When a S-on-C substitution (S(C)) in B4C (space group Cm) (substitutional site 2a, coordination number 6 with B ligands, mean bond length at the site 1.74 Å) is calculated with DD-RSH-CAM, the distance from the S atom to its nearest neighbour, B (charge +2) is 1.84 Å, the displacement of the S atom from the lattice site (charge +2) is 0.09 Å, the distance from the S atom to its nearest neighbour, B (charge 0) is 1.79 Å, the displacement of the S atom from the lattice site (charge 0) is 0.63 Å, the distance from the S atom to its nearest neighbour, B (charge -1) is 1.78 Å and the displacement of the S atom from the lattice site (charge -1) is 0.75 Å.